Within PBEsol, H<sub>3</sub>NaRh (space group Pm-3m) is found to have a density of 5.00 g/cm³ and a states at Fermi level of 0.14 per eV per atom.